DFT results

Cr3NbHf2N6 (space group P3m1) by LDA => density of states within about 0.4 eV of the Fermi level 0.502 states/eV per atom, spin polarisation near the Fermi level 24.15 %, largest spin moment on one atom 1.916 μB